At the GGA-PBEsol level, Pb$_{3}$ZnSeTe$_{3}$ (Pm) (on the lattice of Hg3ZnSeTe3) shows a theoretical energy gap of 0.0 eV.